Simulation summary

[PBEsol on HSE06 geometries] c-Si, Ru interstitial defect, charge -1, spin 1/2, about D2d symmetry, nucleus: Si with 4 Si at 2.35 to 2.36 Å, 5.94 Å from the atom with the most spin, mean of 4 alike (remark: the isotropic part lacks core polarization): Fermi-contact hyperfine coupling a for silicon-29 = 1.48 MHz, axial component b of the ²⁹Si hyperfine tensor (A∥ = a + 2b) = -0.13 MHz